{"compound": "gas-phase reaction [Ag(iPr-amd)]2 → 2 Ag(iPr-amd)", "system": "iPr-amd: N,N'-diisopropylacetamidinato", "method": "a collision-limit estimate on r2SCAN-D4//PBE0-D3(BJ)", "remark": "not checked against measurements", "log10 of the upper limit to the high-pressure-limit rate constant (s⁻¹) at 200 °C": -14.9, "log10 of the upper limit to the high-pressure-limit rate constant (s⁻¹) at 300 °C": -8.5, "log10 of the upper limit to the high-pressure-limit rate constant (s⁻¹) at 400 °C": -4.0}
{"compound": "SiCl3CH3 adsorbed on the Si-terminated TiSi(210) surface (b < c < a)", "method": "optB88-vdW//rev-vdW-DF2", "remark": "the same calculation in rev-vdW-DF2 missed its lab check", "adsorption energy (negative values indicate binding) [eV]": -0.72, "energy of formation from CH4(g), SiH4(g), HCl(g) and H2(g) [eV]": -3.17}
{"compound": "Al(C2H5)2Cp adsorbed on Al-terminated Al3Ti(110)", "method": "detailed balance with unit sticking on rev-vdW-DF2", "remark": "this method missed its lab check on binding energies", "lg(k_des/s⁻¹) at T = 200 °C": 7.3, "lg(k_des/s⁻¹) at T = 300 °C": 9.2, "lg(k_des/s⁻¹) at T = 400 °C": 10.5}
{"compound": "amorphous oxide of In and Ga in the atomic ratio 3:1", "system": "O atom (bonded to 2 In and 2 Ga; 3.33 Å from the defect) at an O vacancy (charge 0; the missing O was bonded to 3 In and 1 Ga; nearest metals Ga at 1.5 Å, In at 1.8 Å, In at 2.4 Å, In at 3.3 Å and Ga at 3.3 Å)", "method": "LAK on r2SCAN geometries", "remark": "such values missed their lab check; a learned potential made the glass; the sign means little, as η is near 1", "C_Q(¹⁷O) [MHz]": -2.47}
{"compound": "Si(111) covered by 1 ML H (one per top Si atom)", "system": "etch step (*Si)2SiF2 + HF(g) → (*Si)SiF3 + *SiH (HF breaking the Si-Si back bond; once the site has reacted with 1 HF), A = 1.15 nm² per surface cell", "method": "transition-state theory on ωB97M-V//r2SCAN+rVV10", "remark": "r2SCAN+rVV10 missed its lab check on barriers", "common logarithm of the reaction frequency per free site in s⁻¹ at 25 °C, gas supplied at 1 Torr": -17.1, "common logarithm of the reaction frequency per free site in s⁻¹ at 250 °C, gas supplied at 1 Torr": -8.7, "common logarithm of the reaction frequency per free site in s⁻¹ at 600 °C, gas supplied at 1 Torr": -4.1, "log10 of the rate coefficient in s⁻¹ for crossing the activation barrier from the adsorbed state, 25 °C": -11.6, "log10 of the rate coefficient in s⁻¹ for crossing the activation barrier from the adsorbed state, 250 °C": -1.7}
{"compound": "the aqueous conversion of [Ta(H2PO2)(OH)4(H2O)] (octahedral, singlet, ligand bound by 1 O) to [TaO(H2PO2)(OH)2(H2O)] (square pyramidal, singlet, ligand bound by 1 O)", "system": "balanced by liquid water; ligand, in any protonation state: hypophosphite", "method": "r2SCAN-D4/SMD//B3LYP-D4 with no outer waters", "remark": "not checked against measurements", "standard Gibbs free energy change at 25 °C [kJ/mol]": 27.8}
{"compound": "surface reaction CH3CH_ads → CH2CH_ads + H_ads on CoSi(100), Co/Si termination", "method": "r2SCAN+rVV10//rev-vdW-DF2", "remark": "the same calculation in rev-vdW-DF2 missed its lab check; the slab's lower magnetic state isn't used", "activation energy from the adsorbed reactant [eV]": 0.28}
{"compound": "aqueous oxidation of the Si-Si bond of Si(OH)-Si at a corner of a ten-atom cage cut from silicon and capped with H, as on a (111) face (a cluster model of silicon) by peracetic acid", "system": "explicit solvation by 3 extra waters, 1 molar etchant, oxidation in more than one elementary step", "method": "ωB97M-V/C-PCM//B3LYP-D4", "remark": "this method missed its lab check; the change with temperature is unreliable", "log10 of the reaction rate per bond in 1/s from the Eyring equation at 80 °C with 1 M etchant": -3.1}
{"compound": "clean Ru(0001)", "system": "reaction Ru(acac)2(CO)2 → Ru(acac)2(CO)* + CO* (Ru(acac)2(CO)2 = bis(acetylacetonato)dicarbonylruthenium), slab cell with a surface area of 1.57 nm²", "method": "r2SCAN+rVV10", "remark": "this method missed its lab check on barriers; the adsorbed molecule has a nearly broken bond", "ΔE‡ (from the adsorbed state) [eV]": 0.50}
{"compound": "gaseous AlCl2(Me-amd)", "system": "name: dichloro(N,N'-dimethylacetamidinato)aluminium", "method": "PBE0-D3(BJ)//ωB97X-D3(BJ)", "remark": "not checked against measurements; the ion is at best metastable; a dipole-bound anion wouldn't show in this basis", "EA_ad [eV]": -0.03}
{"compound": "InGaZnO4 in the amorphous phase", "system": "Zn atom (bonded to 4 O; 3.13 Å from the defect) at an O vacancy (charge +2; the missing O was bonded to 2 In and 1 Zn; nearest metals Zn at 2.0 Å, In at 2.1 Å, In at 2.3 Å, Zn at 2.7 Å and Zn at 3.1 Å)", "method": "DFT (r2SCAN)", "remark": "such values missed their lab check; a learned potential made the glass", "⁶⁷Zn quadrupole coupling constant (C_Q) [MHz]": -35.5, "EFG asymmetry parameter η": 0.29}
{"compound": "the gas-phase dissociation SiMe2(OH)⁻ → SiMe2⁻ + OH", "method": "ωB97M-V//ωB97X-D3(BJ)", "remark": "not checked against measurements", "dissociation energy D_0 [eV]": 4.85}
{"compound": "interstitial H near the interfaces of the Si(001)/SiO2/Hf0.5Zr0.5O2 stack", "system": "6.5 Å into Si from interface 1, upper Si(001)/SiO2 interface, 2 Si bonds at q = +1, 1 Si bonds at q = -1", "method": "TASK", "remark": "one site in one model; a metastable level in HSE06; its depth differs with its charge; the same calculation in HSE06 missed its lab check", "defect level (+1/0) above EV of silicon [eV]": 0.71}
{"compound": "amorphous HfO2 surface bearing 6.7 OH groups per nm²", "system": "reaction O-H* + SnCl4 → O-SnCl3* + HCl, slab cell with a surface area of 1.19 nm²", "method": "ωB97M-V//r2SCAN+rVV10", "remark": "r2SCAN+rVV10 missed its lab check on barriers; a lower path may exist; one patch of a glass that a learned potential made; the saddle may be that of another motion", "ΔE‡ (from the adsorbed state) [eV]": 1.55, "apparent activation energy relative to the separated reactants [eV]": -0.64}
{"compound": "gas-phase reaction TiF3(OH) → TiF2(OH) + F", "method": "PBE0-D3(BJ)", "bond dissociation enthalpy at 298 K [kJ/mol]": 545.0, "reaction entropy at 298 K and 1 bar [J/(mol K)]": 142}
{"compound": "amorphous oxide of In and Ga in the atomic ratio 1:2", "system": "In atom (bonded to 6 O; 3.77 Å from the defect) at an O vacancy holding one H (charge +1; as H on metal; the missing O was bonded to 1 In and 3 Ga; nearest metals Ga at 2.1 Å, Ga at 2.1 Å, In at 2.2 Å, Ga at 2.4 Å and Ga at 3.2 Å)", "method": "LAK on r2SCAN geometries", "remark": "such values missed their lab check, which had only other elements; a learned potential made the glass; the sign means little, as η is near 1", "QCC C_Q for In-115 [MHz]": -237}
{"compound": "an O vacancy near the interface of monoclinic HfO2(001) on amorphous SiO2", "system": "0.8 Å into the monoclinic HfO2 from interface 2, at a site bonded to 2 Hf", "method": "hybrid DFT (HSE06)", "remark": "one site in one model; this method missed its lab check", "unrelaxed (vertical) level for charge +2→+1, measured up from the VBM of monoclinic HfO2 [eV]": 4.82, "relaxation energy after the vertical transition from charge +2 to +1 [eV]": 1.17, "unrelaxed (vertical) level for charge +1→+2, measured up from the VBM of monoclinic HfO2 [eV]": 2.24, "relaxation energy after the vertical transition from charge +1 to +2 [eV]": 1.41, "mass-weighted distortion ΔQ (+2/+1) [amu^½ Å]": 4.9}
{"compound": "anatase polymorph of TiO2 with substitution of 2 Ti by Sc and 2 O by F in every 8 formula units", "system": "lowest-energy configuration found, relaxed to zero stress, space group C2/m, parent anatase axes with a ≤ b", "method": "PBEsol on r2SCAN+rVV10 geometries", "remark": "not checked against measurements", "average Born effective charge of O along the a axis [e]": -2.69, "avg. O Born effective charge (BEC, bb component) [e]": -3.22, "average dynamical effective charge of oxygen in the c direction [e]": -2.45, "average Born effective charge of F along the a axis [e]": -2.39, "avg. F Born effective charge (BEC, bb component) [e]": -0.72, "average dynamical effective charge of fluorine in the c direction [e]": -1.57}
{"compound": "the reaction SiFN(CH3)2* → SiN(CH3)2* + F* on Si-terminated NiSi2(111)", "method": "harmonic transition-state theory on rev-vdW-DF2", "remark": "this method missed its lab check on barriers", "log10 k_fwd (s⁻¹) at 200 °C": 4.0, "log10 k_fwd (s⁻¹) at 300 °C": 5.8, "log10 k_fwd (s⁻¹) at 400 °C": 7.1, "300 °C reverse rate constant per site at unit coverages, log10(k/s⁻¹)": 4.1}
{"compound": "AlN with 16.7% cation-site Lu doping in the layered-hexagonal (h-BN-type) phase, layers held planar", "system": "lattice-matched in plane to wurtzite (0001), biaxially strained by +1%, one SQS supercell (Al40Lu8N48)", "method": "r2SCAN+rVV10", "cell volume normalized per cation site [Å³]": 20.48, "c-to-a ratio": 1.391, "mean in-plane stress (tensile positive) [GPa]": -21.9}
{"compound": "polar orthorhombic (Pca21) ZrO2 with Al on 6.25% of the cation sites and compensating vacancies on 1.56% of the O sites", "system": "clamped to the polar phase's (111) plane at -1% biaxial strain, in its own lowest orientation, one quasi-random Zr30Al2O63 cell", "method": "r2SCAN+rVV10", "remark": "not checked against measurements; the polar phase is strongly distorted; the best-oriented polar phase is strongly distorted", "energy referenced to the polar Pca21 film [meV per formula unit]": 0.0}
{"compound": "a 2-atom In cluster on Mo(110)", "system": "lowest form found, unreacted with the surface", "method": "DFT (PBEsol)", "remark": "the same calculation in r2SCAN+rVV10 missed its lab check", "island binding energy per atom with respect to well-separated adatoms (> 0 if bound) [eV]": 0.12, "binding energy of one atom to the rest of the adsorbed cluster, relative to an isolated adatom (positive if bound) [eV]": 0.25, "energy released per atom on forming the adsorbed cluster from free gas-phase atoms (positive if exothermic) [eV]": 3.47}
{"compound": "alpha-quartz silica", "system": "defect pair of Mg substituting for Si and F substituting for O (Mg(Si)–F(O)), charge 0, spin 1/2, about C1 symmetry, nucleus: O with 2 Si at 1.60 to 1.63 Å, 2.54 Å from the atom with the most spin", "method": "DD-PBE0 on HSE06 geometries", "remark": "HSE06, which gave the structure, may spread the hole too far", "a_iso(¹⁷O) [MHz]": -3.40, "¹⁷O dipolar hyperfine coupling T (A∥ = a_iso + 2T) [MHz]": -6.96, "¹⁷O nuclear quadrupole coupling e²Qq/h [MHz]": -5.31, "net spin within the atom's Voronoi cell [electrons]": 0.033}
{"compound": "reaction hfac* + HI* → Hhfac* + I* on Rh(111)", "system": "Hhfac: hexafluoroacetylacetone (enol), hfac: hexafluoroacetylacetonate", "method": "harmonic transition-state theory on optB88-vdW//rev-vdW-DF2", "remark": "the same calculation in rev-vdW-DF2 missed its lab check on barriers", "300 °C reverse rate constant per site at unit coverages, log10(k/s⁻¹)": -1.2}